First-principles data

At the r2SCAN+rVV10 level, stillwellite-type BaBAsO5 shows a bulk modulus K of 89 GPa.